Q: What does r²SCAN+SOC give for Ni6SiS2 (space group I4mm, no. 107)?
A: The N(E) within ~0.4 eV of E_F is 0.609 states/eV per atom.

Q: What does HISS give for the Au_{Cu} defect in CaNi3CuB (space group P6/mmm, no. 191) (substitution level 1/6)?
A: The N(E) within ~0.4 eV of E_F is 0.221 states/eV per atom.

Q: What does vdW-DF-cx give for NiIn3 (space group P42/mnm, no. 136)?
A: The N(E) within ~0.4 eV of E_F is 0.472 states/eV per atom.

Q: What does DFT (PBEsol) give for Sr substituting for K in K2CoS2 (space group Ibam) (1 in 12) (remark: not the ground state)?
A: The N(E) within ~0.4 eV of E_F is 0.576 states/eV per atom, the near-E_F spin polarization is -76.20 %, the total spin magnetic moment of the cell is 17 μB and the largest local magnetic moment (spin contribution) is 2.155 μB.

Task: estimate the MGGAC result for the neutral N_{i} defect in AgSb3 (space group R-3m, no. 166) (supercell of 52 atoms).
Answer: N(E) within ~0.4 eV of E_F 0.450 states/eV per atom

Task: estimate the r2SCAN meta-GGA result for Fe3Co3Pt (space group I4mm).
Answer: N(E) within ~0.4 eV of E_F 0.735 states/eV per atom and near-E_F spin polarization -65.63 %

Task: estimate the r2SCAN meta-GGA result for the neutral V_{Pd} defect in La2PdSi3 (space group P6/mmm, no. 191) (supercell of 24 atoms).
Answer: N(E) within ~0.4 eV of E_F 0.436 states/eV per atom

Q: What does SG4 give for Mg5CdLa8Ge2 (space group I4/mmm)?
A: The N(E) within ~0.4 eV of E_F is 0.949 states/eV per atom and the alloy formation enthalpy from the P4/mmm parent compounds Mg3La4Ge and Cd3La4Ge is -0.165 meV per atom.